DFT results

With HSE12s, we obtain for GaGe₂Mn₂Zn (#63) (remark: doubtful) a formation energy referenced to the I4/mmm phases of MnGaGe and MnZnGe of -16.64 meV/atom.

Calculations on Si₂Y (#191) (under uniaxial strain of +1.6% in the [0001] direction, other dimensions fixed) with MN12-SX yield a N(E) within ~0.2 eV of E_F of 0.582 states/eV per atom and an average Fermi velocity of 7.064 10⁵ m/s.